First-principles data

DFT (r2SCAN) run on amorphous InGaZnO4 of low density (5.53 g/cm³), In atom (neighbours O at 2.05, 2.09, 2.16 and 2.21 Å; nearest metal Ga at 3.13 Å; 2.09 Å from the defect) at an O vacancy (charge +1; the missing O was bonded to 1 In, 1 Ga and 1 Zn; nearest metals Ga at 1.9 Å, In at 2.1 Å, Zn at 2.7 Å, Zn at 2.8 Å and Zn at 3.4 Å) (remark: a learned potential made the glass; it may ionize in a larger cell; this form is never the stable one in HSE06) finished: s contribution to the local spin moment in the PAW sphere = 0.031 electrons, p-orbital spin population in the atom's PAW sphere = 0.021 electrons, atomic d spin population ρ_d within the PAW radius = 0.008 electrons